ZnMg₅STe₅ in P3m1 by DFT-PBEsol => Debye temperature derived from elastic moduli 196.9 K